Simulation summary

crystal; space group; case; theory; result
tetragonal ordered Sc0.5Al0.5N; No. 123; -; PBEsol; "unit cell dimension a 3.037 Å; length of lattice vector c 4.315 Å; mass density 4.171 g/cc; mean nearest-neighbor separation 2.147 Å; shortest Sc–neighbor distance in the first coordination shell 2.147 Å; longest Sc bond length in the first coordination shell 2.158 Å"
orthorhombic CrAg2OF4; No. 36; -; PBE+U; "unit cell dimension a 3.752 Å; b-axis length 12.50 Å; length of lattice vector c 10.40 Å"
SrMnGe2O7; Cmcm; -; PBE+U; "unit cell dimension a 5.469 Å; b-axis length 15.77 Å; length of lattice vector c 7.310 Å"
trigonal Ag3IBr2; No. 164; -; PBE; "unit cell dimension a 4.225 Å; length of lattice vector c 10.22 Å; mass density 6.412 g/cc; mean nearest-neighbor separation 2.960 Å"
trigonal AlTaZrC; No. 164; -; PBE; "unit cell dimension a 3.203 Å; length of lattice vector c 14.26 Å; mass density 8.161 g/cc; mean nearest-neighbor separation 2.399 Å"
orthorhombic HgVLu; No. 42; -; PBEsol; "unit cell dimension a 4.967 Å; b-axis length 4.978 Å; length of lattice vector c 9.828 Å; mass density 11.66 g/cc; mean nearest-neighbor separation 2.924 Å; shortest Lu–neighbor distance in the first coordination shell 2.978 Å"
monoclinic HfTi2CrN4; No. 10; +0.8% biaxial strain in the (001) plane; LDA; "unit cell dimension a 5.151 Å; b-axis length 3.041 Å; length of lattice vector c 5.159 Å; mass density 8.359 g/cc; mean nearest-neighbor separation 2.094 Å; shortest Cr–neighbor distance in the first coordination shell 2.106 Å"
TmPrFe4Co13; R3m; -; PBE; "unit cell dimension a 8.355 Å; length of lattice vector c 12.23 Å"